Task: estimate the CCSD(T)//ωB97X-D3(BJ) result for the gas-phase dissociation MoCp(OH)2 → Mo(OH)2 + Cp (remark: not checked against measurements; a ground state's spin is unsure).
Answer: bond dissociation energy at 0 K 3.67 eV

Task: estimate the optB88-vdW on rev-vdW-DF2 geometries result for an ordered monolayer of the carboxylic acid C19H38O2 (R-COOH → RCOO* + ½ H2, R = octadecyl) on bare TiN(100) (3.2 molecules per nm², 2 per cell) (remark: not checked against measurements).
Answer: reaction energy per molecule (from the uncoated surface and the gas, negative if favourable) -4.39 eV

Task: estimate the LAK on r2SCAN geometries result for an O atom (bonded to 1 In, 1 Ga and 2 Zn at 1.97 to 2.14 Å) in amorphous In-Ga-Zn oxide (In:Ga:Zn = 3:1:1) (defect-free, quenched sample 7) (remark: such values missed their lab check; a learned potential made the glass).
Answer: quadrupole coupling C_Q of ¹⁷O -1.75 MHz

Q: What does ωB97M(2) with measured sublimation enthalpies give for the reaction NiCp2(g) + HCHO(g) → Ni(s) + 2 CpH(g) + CO(g) (remark: the same calculation in ωB97M-V missed its lab check)?
A: The reaction enthalpy at 298 K is 0.18 eV.

Task: estimate the r2SCAN+rVV10//rev-vdW-DF2 result for the reaction HCOOH* → CHOH* + O* on Ir(100) (remark: the same calculation in rev-vdW-DF2 missed its lab check).
Answer: activation barrier from the adsorbed reactant 0.55 eV and energy of the transition state relative to the gas-phase reactant -0.51 eV

Q: What does HSE06 on r2SCAN geometries give for a Zn atom (bonded to 4 O; 2.63 Å from the defect) at two interstitial H from a split H2 (charge 0; as one H on metal and a hydroxyl; the metals nearest to either H are Zn at 1.6 Å, Zn at 2.3 Å, Zn at 2.4 Å, Zn at 2.4 Å and Zn at 2.6 Å) in amorphous In-Zn-O with In:Zn = 1:3 (remark: such values missed their lab check; a learned potential made the glass)?
A: The quadrupole coupling C_Q of ⁶⁷Zn is -14.7 MHz.

Q: What does r2SCAN give for an ordered alloy with Mn substituting for 1 of 16 W atoms in W in Im-3m, #229 (neutral W15Mn supercell, space group Pm-3m, uniaxial tension along [100], transverse stresses relaxed)?
A: The transverse strain (perpendicular to the load and to [010], at 15% tensile strain) is -4.5 %, the transverse strain (perpendicular to the load and to [010], at 17.5% tensile strain) is -5.4 % and the transverse strain (perpendicular to the load and to [010], at 20% tensile strain) is -6.5 %.

Task: estimate the ωB97M-V/C-PCM//B3LYP-D4 result for the oxidative attack of H2O2 on the Ge–Si bond of the GeH2(SiH3)–SiH3 cluster model of SiGe in water (2 additional explicit water molecules, 1 M etchant, stepwise oxidation) (remark: this method missed its lab check).
Answer: Gibbs energy of the reactant complex relative to the separated reactants (25 °C) 34.8 kJ/mol, Gibbs energy of the intermediate relative to the separated reactants (with the bond whole, 25 °C) 131.6 kJ/mol, Gibbs energy of the second transition state relative to the separated reactants (Ge-O forms, Ge-Si breaks, O-O breaks and H transfer, 25 °C) 147.9 kJ/mol and Gibbs energy of the product complex relative to the separated reactants (25 °C) -392.6 kJ/mol

Q: What does ωB97M-V//ωB97X-D3(BJ) give for the gas-phase dissociation LaEt2(NH2)⁻ → LaEt2 + NH2⁻ (remark: not checked against measurements)?
A: The dissociation energy at 0 K is 3.69 eV.

Q: What does r2SCAN ΔSCF give for a Ga atom (neighbours O at 1.87, 1.91, 1.91 and 1.95 Å; H at 1.74 Å; nearest metal Ga at 2.76 Å; 1.74 Å from the defect) at an O vacancy with two H 4.2 and 7.2 Å away (charge +2; as one H on metal and a hydroxyl; the missing O was bonded to 3 Ga; the metals nearest to the vacant site are Ga at 1.9 Å, Ga at 2.2 Å, Ga at 2.3 Å, Ga at 3.0 Å and Ga at 3.0 Å) in amorphous In-Ga oxide (In:Ga = 1:5) (remark: not checked against measurements; a learned potential made the glass; without the cell's charged background, about 0.2 eV higher per unit of positive charge)?
A: The core-level Ga 2p binding-energy shift (relative to its element's mean in the defect-free film) is 0.07 eV.

Task: estimate the HSE06 result for the B–F complex (BMg–FO) in MgO (charge +1, spin 1/2, about Cs symmetry, nucleus: F with 5 Mg at 2.00 to 2.20 Å, part of the defect, 2.75 Å from the atom with the most spin) (remark: in a test radical the isotropic part was over 25% off the all-electron value).
Answer: principal ¹⁹F hyperfine value (smallest in size) 349 MHz, principal ¹⁹F hyperfine value (middle in size) 349 MHz, principal ¹⁹F hyperfine value (largest in size) 435 MHz and core-polarization part of the isotropic ¹⁹F hyperfine coupling -10.7 MHz

Task: estimate the transition-state theory on r2SCAN+rVV10 result for a lone W adatom on the Au-alloyed Mo(110) surface, with Au in 25% of top-layer sites (remark: not checked against measurements; the adatom is metastable, as it's lower once it enters or rearranges the surface; the added element's arrangement is assumed; the prefactor is assumed, and may be tenfold off).
Answer: rate per path of exchange with a surface atom (25 °C) 0.00067 s⁻¹, rate per path of exchange with a surface atom (100 °C) 0.89 s⁻¹, rate per path of exchange with a surface atom (250 °C) 3200 s⁻¹ and rate per path of exchange with a surface atom (400 °C) 300000 s⁻¹